Computed values

## InTi7N2 (Fm-3m)
LDA (VWN) results
average DOS within approximately ±0.2 eV of the Fermi level: 1.073 states/eV per atom

## CsCl-type PdY
mBEEF results
average DOS within approximately ±0.2 eV of the Fermi level: 0.559 states/eV per atom
average vF: 7.810 10⁵ m/s
E − E(Cmcm): 31.81 meV per atom

## NiCoTi6 (P-6m2)
LDA (VWN) results
average DOS within approximately ±0.2 eV of the Fermi level: 1.456 states/eV per atom

## Al4CoIr5 (P4/mmm)
DFT-LDA results
average DOS within approximately ±0.2 eV of the Fermi level: 0.551 states/eV per atom
spin polarisation near the Fermi level: -59.03 %
highest spin moment of any atom: 1.887 μ_B

## anti-CdI2-type Ti2O, uniaxial strain ε = +1% along [0001]
r2SCAN meta-GGA results
average DOS within approximately ±0.2 eV of the Fermi level: 0.335 states/eV per atom
average vF: 4.140 10⁵ m/s
total energy per atom referenced to zero strain: 1.165 meV per atom
uniaxial stress (tension positive): 3.109 GPa

## Al3NiAg2Mo2 (P4mm)
DFT (PBEsol) results
average DOS within approximately ±0.2 eV of the Fermi level: 0.744 states/eV per atom
spin polarisation near the Fermi level: -15.35 %
G_VRH: 62.51 GPa
VRH-averaged elastic modulus E: 165.9 GPa
second-order elastic constant C11: 213.2 GPa
second-order elastic constant C12: 168.3 GPa

## CuNi5 (P-6m2)
r2SCAN meta-GGA results
average DOS within approximately ±0.2 eV of the Fermi level: 1.221 states/eV per atom
spin polarisation near the Fermi level: -75.97 %
highest spin moment of any atom: 0.770 μ_B
orbital magnetic moment μL of the most magnetic species: 0.052 μ_B

## PuNTe (P4/nmm), (001) in-plane biaxial strain of +1%
PBEsol+SOC results
average DOS within approximately ±0.2 eV of the Fermi level: 1.725 states/eV per atom
highest spin moment of any atom: 3.468 μ_B
largest orbital moment magnitude on any atom: 1.388 μ_B

## Y4Rh3Pt (P4/mmm), +3% biaxial strain in the (110) plane, other dimensions held
r2SCAN meta-GGA results
average DOS within approximately ±0.2 eV of the Fermi level: 0.510 states/eV per atom
average in-plane stress (σxx + σyy)/2 (tensile > 0): 6.950 GPa

## AlB2N2P (Imm2)
r2SCAN meta-GGA results
average DOS within approximately ±0.2 eV of the Fermi level: 0.115 states/eV per atom

## Hf3Rh2PdAl3 (P-62m)
DFT-LDA results
average DOS within approximately ±0.2 eV of the Fermi level: 0.475 states/eV per atom

## Pt3Ge (I4/mcm)
vdW-DF-cx results
remark: doubtful: the average over energy may be far from the value at the Fermi level itself, and can even change the other way
average DOS within approximately ±0.2 eV of the Fermi level: 0.265 states/eV per atom

## Ir3ZrGe4 (Pm)
r2SCAN meta-GGA results
average DOS within approximately ±0.2 eV of the Fermi level: 0.401 states/eV per atom

## GeSb (R3m)
HSE06 hybrid DFT results
average DOS within approximately ±0.2 eV of the Fermi level: 0.046 states/eV per atom

## Pt7Ti (I4/mmm), (001) in-plane biaxial strain of +0.5%
BEEF-vdW results
average DOS within approximately ±0.2 eV of the Fermi level: 0.963 states/eV per atom
total energy per atom referenced to zero strain: 0.586 meV per atom
average in-plane stress (σxx + σyy)/2 (tensile > 0): 1.283 GPa

## Ru4VTi3 (P4/mmm), using the Ti3VFe4 cell parameters
r2SCAN meta-GGA results
average DOS within approximately ±0.2 eV of the Fermi level: 0.447 states/eV per atom

## ZrGa (Cmcm)
TM results
average DOS within approximately ±0.2 eV of the Fermi level: 0.590 states/eV per atom
average vF: 4.202 10⁵ m/s

## Ga5FeU (P4/mmm), uniaxial strain ε = +3% along [110]
mBEEF results
remark: doubtful
average DOS within approximately ±0.2 eV of the Fermi level: 0.754 states/eV per atom
spin polarisation near the Fermi level: 31.50 %
highest spin moment of any atom: 2.074 μ_B

## FeRuNaP2 (I-4m2)
WC results
average DOS within approximately ±0.2 eV of the Fermi level: 0.619 states/eV per atom

## Mn6BSi2 (P-62m), spin polarization neglected
r²SCAN-L results
average DOS within approximately ±0.2 eV of the Fermi level: 1.774 states/eV per atom

## ZrPdSi (P63mc)
WC results
average DOS within approximately ±0.2 eV of the Fermi level: 0.278 states/eV per atom

## Co4FeZr (F-43m)
DFT-LDA results
average DOS within approximately ±0.2 eV of the Fermi level: 1.176 states/eV per atom
spin polarisation near the Fermi level: -53.05 %
highest spin moment of any atom: 2.715 μ_B
spin-orbit-induced magnetic anisotropy energy (positive for an easy axis): 0.000 meV per atom
magnetocrystalline anisotropy energy per unit volume (positive values favor an easy axis): 0.000 MJ/m³
orbital magnetic moment μL of the most magnetic species: 0.071 μ_B

## Ni4Nb (R-3m)
DFT (PBEsol) results
average DOS within approximately ±0.2 eV of the Fermi level: 1.563 states/eV per atom
spin polarisation near the Fermi level: -52.96 %
highest spin moment of any atom: 0.606 μ_B

## Cu3AsS4 (P-43m), +2% biaxial (111) strain at constant perpendicular cell length
BEEF-vdW results
average DOS within approximately ±0.2 eV of the Fermi level: 0.484 states/eV per atom
total energy per atom referenced to zero strain: 6.779 meV per atom
average in-plane stress (σxx + σyy)/2 (tensile > 0): 2.792 GPa